Computed values

1. C$_8$H$_6$N$_2$O$_2$Se$_4$ in P$\bar{1}$, #2, (100) in-plane biaxial strain of +0.8%: N12-SX calculated band gap 1.33 eV
2. Cd1 Mg2 S4 Zn1 in P3m1, #156, ordering with P3m1 symmetry, 30% of pairs unlike: LDA calculated band gap 1.86 eV
3. Ag2 Hg1 Se2 Si1 Te2 in Pm, #6: M06-SX calculated band gap 0.71 eV
4. C$_{28}$H$_{30}$O$_2$S$_2$ in P$\bar{1}$, #2: HSE06+D3 calculated band gap 1.59 eV
5. O5 Sc2 Sr2 in C2/m, #12: r2SCAN calculated band gap 4.05 eV
6. NbNO5 in P4/nmm: sX-LDA calculated band gap 3.69 eV
7. Pd2Ge in P63/mmc: HSE06 calculated band gap 0.00 eV
8. LaZrPd6 in P4/mmm, +0.75% uniaxial strain along [100]: rSCAN calculated band gap 0.00 eV
9. Br1 F3 K2 Pd1 in Amm2, #38: HSE06 calculated band gap 2.63 eV
10. Be2 Ca1 F8 Na2 in R$\bar{3}$m, #166: mBJ calculated band gap 10.04 eV
11. TiOsFeAl in F-43m, +2.4% biaxial strain in the (001) plane: r2SCAN calculated band gap 0.00 eV
12. Cu7 Fe1 in I4/mmm, #139: PBEsol+DMFT calculated band gap 0.00 eV
13. As1 La1 Se1 Sr1 in R3m, #160: TPSSh calculated band gap 1.31 eV
14. ordered Ta$_{0.5}$Nb$_{0.5}$N in Pmma, #51: HSE06 calculated band gap 0.00 eV
15. Fe3 Ni5 in R$\bar{3}$m, #166, (0001) in-plane biaxial strain of -0.8%: PBEsol+DMFT calculated band gap 0.00 eV
16. Co2 Gd1 Ge2 in I4/mmm, #139, same cell size and shape as NpCo$_2$Ge$_2$: HSE06 (remark: doubtful: the cell isn't fully relaxed) calculated band gap 0.00 eV
17. Cr2 Mo8 Ta1 in C2/m, #12, same cell size and shape as TaW$_2$Mo$_8$: HSE06 calculated band gap 0.00 eV
18. Fe1 Sn1 Te4 Tl2 in I$\bar{4}$2m, #121: HSE06 calculated band gap 1.19 eV
19. B1 Ga2 N4 Sc1 in R3m, #160: HSE06 calculated band gap 3.42 eV
20. C1 Se1 Ta2 Te1 in P3m1, #156: LDA (VWN) calculated band gap 0.00 eV
21. N2 Ru1 Zr1 in C2/m, #12: PBEsol calculated band gap 0.33 eV
22. Al4 Cd1 Se7 in C2/c, #15: r2SCANh calculated band gap 1.96 eV
23. hexagonal WSi2 in P6222: M06-2X calculated band gap 2.58 eV; vs lab value: WSi2 (hexagonal, P6222): band gap = 0.4 eV (film, resistivity vs temperature)
24. Cu3 Ni2 Pt1 in Amm2, #38, +2.25% [001]/[100] shear strain: PBEsol calculated band gap 0.00 eV